{"formula": "Ga2Ca3O6", "sg": "I4/mmm, no. 139", "case": "uniaxially strained by -2% along [100]", "xc": "GW (G0W0@PBE)", "reflectance R at λ = 589 nm [%]": 9.411, "real part of the complex refractive index at 589 nm": 1.885, "imaginary refractive index (589 nm)": 0.000, "real part of the complex refractive index at 193 nm": 2.190, "imaginary refractive index (193 nm)": 0.237}
{"formula": "PbBa4SeI2", "sg": "P2/m, no. 10", "case": "(001) plane strained biaxially by -4.5%", "xc": "LAK", "reflectance R at λ = 589 nm [%]": 23.04, "real part of the complex refractive index at 589 nm": 2.357, "imaginary refractive index (589 nm)": 0.991, "real part of the complex refractive index at 193 nm": 1.748, "imaginary refractive index (193 nm)": 1.396}
{"formula": "Sn5Se4Te", "sg": "I4/mmm, no. 139", "xc": "PBEsol", "reflectance R at λ = 589 nm [%]": 67.92, "real part of the complex refractive index at 589 nm": 4.301, "imaginary refractive index (589 nm)": 5.052, "real part of the complex refractive index at 193 nm": 1.297, "imaginary refractive index (193 nm)": 1.757}
{"formula": "BiNiPbF", "sg": "P4/nmm, no. 129", "case": "uniaxially strained by +1.5% along [001]", "xc": "r2SCAN", "reflectance R at λ = 589 nm [%]": 48.63, "real part of the complex refractive index at 589 nm": 3.061, "imaginary refractive index (589 nm)": 2.709, "real part of the complex refractive index at 193 nm": 1.001, "imaginary refractive index (193 nm)": 1.750}
{"formula": "Ga2MgTe4", "sg": "I422, no. 97", "case": "under 4 GPa pressure", "xc": "r2SCAN", "reflectance R at λ = 589 nm [%]": 41.47, "real part of the complex refractive index at 589 nm": 4.327, "imaginary refractive index (589 nm)": 1.093, "real part of the complex refractive index at 193 nm": 1.396, "imaginary refractive index (193 nm)": 2.516}
{"formula": "In4IrSc5", "sg": "P4/mmm, no. 123", "case": "(001) plane strained biaxially by -0.5%", "xc": "SCAN+rVV10", "reflectance R at λ = 589 nm [%]": 51.00, "real part of the complex refractive index at 589 nm": 3.302, "imaginary refractive index (589 nm)": 2.906, "real part of the complex refractive index at 193 nm": 0.803, "imaginary refractive index (193 nm)": 2.370}
{"formula": "HfTa4C3N", "sg": "Cm", "case": "+1% uniaxial strain along [100], other dimensions held", "xc": "PBEsol", "reflectance R at λ = 589 nm [%]": 58.58, "real part of the complex refractive index at 589 nm": 3.250, "imaginary refractive index (589 nm)": 3.650, "real part of the complex refractive index at 193 nm": 2.234, "imaginary refractive index (193 nm)": 1.959}
{"formula": "CsFr3BrCl3", "sg": "Amm2, no. 38", "xc": "HSE06+BSE", "reflectance R at λ = 589 nm [%]": 7.430, "real part of the complex refractive index at 589 nm": 1.749}
{"formula": "Ni3CoGe2", "sg": "P4mm, no. 99", "case": "(001) plane strained biaxially by +0.8%", "xc": "r2SCAN", "reflectance R at λ = 589 nm [%]": 55.25, "real part of the complex refractive index at 589 nm": 3.387, "imaginary refractive index (589 nm)": 3.321, "real part of the complex refractive index at 193 nm": 1.391, "imaginary refractive index (193 nm)": 2.078}
{"formula": "CdGaSiN3", "sg": "Cc", "xc": "HSE06+BSE", "reflectance R at λ = 589 nm [%]": 17.35, "real part of the complex refractive index at 589 nm": 2.428}
{"formula": "NiPd2Fe4Mn", "sg": "P4/mmm, no. 123", "xc": "r2SCAN", "reflectance R at λ = 589 nm [%]": 59.82, "real part of the complex refractive index at 589 nm": 2.973, "real part of the complex refractive index at 193 nm": 1.107}
{"formula": "YO2", "sg": "I41/amd", "xc": "PBEsol", "reflectance R at λ = 589 nm [%]": 36.04, "real part of the complex refractive index at 589 nm": 1.015, "imaginary refractive index (589 nm)": 1.512, "real part of the complex refractive index at 193 nm": 2.186, "imaginary refractive index (193 nm)": 0.104}
{"formula": "AgCu3", "sg": "P4/nmm", "xc": "TM", "reflectance R at λ = 589 nm [%]": 71.34, "real part of the complex refractive index at 589 nm": 1.174, "imaginary refractive index (589 nm)": 3.415, "real part of the complex refractive index at 193 nm": 1.048, "imaginary refractive index (193 nm)": 1.516}
{"formula": "CV2", "sg": "Pbcn", "case": "at 5 GPa", "xc": "r2SCAN", "reflectance R at λ = 589 nm [%]": 57.33, "real part of the complex refractive index at 589 nm": 3.760, "imaginary refractive index (589 nm)": 3.548, "real part of the complex refractive index at 193 nm": 2.094, "imaginary refractive index (193 nm)": 2.720}
{"formula": "Ag4Mg2Ba", "sg": "I4/mmm, no. 139", "xc": "PBEsol", "reflectance R at λ = 589 nm [%]": 70.34, "real part of the complex refractive index at 589 nm": 1.377, "imaginary refractive index (589 nm)": 3.594, "imaginary refractive index (193 nm)": 1.339}
{"formula": "HgCaGe", "sg": "P6_3/mmc, no. 194", "xc": "SCAN", "reflectance R at λ = 589 nm [%]": 58.88, "real part of the complex refractive index at 589 nm": 4.128, "imaginary refractive index (589 nm)": 3.723, "real part of the complex refractive index at 193 nm": 1.088, "imaginary refractive index (193 nm)": 1.871}